DFT results

| Compound | Symmetry | System | Method | Remark | Surface energy [J m-2] | expt. |
|---|---|---|---|---|---|---|
| HfO2 | Pca21 | (100) surface, 7.8 Å film | rVV10 | doubtful: it includes the strain energy of another functional's geometry | 1.57 | - |
| FeNiB₂ | Pmn2₁, no. 31 | (100)-oriented surface, film thickness 7.7 Å | RPBE | doubtful: it includes the strain energy of another functional's geometry | 2.86 | - |
| rock-salt lutetium monobismuthide | Fm3̄m, no. 225 | (001)-oriented surface, film thickness 15.3 Å | DFT (PBEsol) | - | 0.59 | - |
| C40 NbSi2 | P6222 | (0001) surface, 10.9 Å film | DFT (PBEsol) | - | 2.53 | - |
| NiTeSe | P3m1, no. 156 | (112̄0)-oriented surface, film thickness 9.2 Å | DFT (PBEsol) | - | 0.77 | - |
| platinum (Pt) | - | (001)-oriented surface, film thickness 7.9 Å | r²SCAN+SOC | - | 2.08 | Pt (Fm-3m): mean surface energy = 2.28 J/m² (polycrystal) |
| In2AlPAs2 | Imm2 | (010) surface, 18.7 Å film | DFT (PBEsol) | - | 0.57 | - |
| TaTiAl8 | P2/m | (110) surface, 5.1 Å film | DFT (PBE) | - | 1.21 | - |
| Zr4TaC5 | I4/mmm | (110) surface, 6.9 Å film | DFT (PBEsol) | - | 1.75 | - |
| Ru₃RhCo₂Al₆ | P2/m, no. 10 | (100)-oriented surface, film thickness 12.4 Å | MACE-MPA-0 (machine-learned potential) | - | 2.36 | - |
| zinc-blende cadmium(II) selenide | F4̄3m, no. 216 | (110)-oriented surface, film thickness 13.1 Å | PBE+D3(BJ) | doubtful: it includes the strain energy of another functional's geometry | 0.44 | - |
| WZ gallium monoarsenide | - | (101̄0)-oriented surface, film thickness 3.5 Å | PET-MAD-S 1.6 (machine-learned potential) | - | 0.49 | GaAs (F-43m): surface energy = 0.76 J/m² (single crystal, (110) face, double cantilever beam) |
| β-LiPb | Pm-3m | (110) surface, 14.9 Å film | DFT (PBEsol) | - | 0.55 | - |
| tantalum(III) nitride (TaN) | P6₃/mmc, no. 194 | (101̄0)-oriented surface, film thickness 7.6 Å | DFT (PBE) | - | 2.18 | - |
| C40 tungsten silicide | - | (0001)-oriented surface, film thickness 6.6 Å | SevenNet-0 (machine-learned potential) | - | 1.23 | - |
| aluminium nitride (AlN) | - | (101̄0)-oriented surface, film thickness 5.4 Å | DFT (PBEsol) | - | 2.17 | - |
| SnAl₂ | P6₂22, no. 180 | (0001)-oriented surface, film thickness 13.0 Å | r²SCAN+SOC | doubtful: it includes the strain energy of another functional's geometry | 0.42 | - |
| hafnium zirconate (HfZrO₄) | P2₁/m, no. 11 | (010)-oriented surface, film thickness 5.4 Å | DFT (PBEsol) | - | 1.71 | - |
| LiRuGa₂ | Fm3̄m, no. 225 | (110)-oriented surface, film thickness 10.7 Å | MACE-MPA-0 (machine-learned potential) | - | 0.89 | - |
| ZnBi | Pbca, no. 61 | (001)-oriented surface, film thickness 8.3 Å | revPBE+D3(BJ) | doubtful: it includes the strain energy of another functional's geometry | 0.52 | - |
| CdZnO₂ | P3m1, no. 156 | (112̄0)-oriented surface, film thickness 3.4 Å | PBEsol+D3(BJ) | doubtful: it includes the strain energy of another functional's geometry | 0.86 | - |
| TaReSi₄ | C2/m, no. 12 | (100)-oriented surface, film thickness 4.0 Å | PET-MAD-S 1.6 (machine-learned potential) | - | 1.80 | - |
| Si5C3Ge2 | C2 | (100) surface, 3.8 Å film | PET-OMAD-S (machine-learned potential) | - | 1.55 | - |
| PtNiTe₂ | P3̄m1, no. 164 | (101̄0)-oriented surface, film thickness 14.5 Å | MACE-MPA-0 (machine-learned potential) | - | 0.30 | - |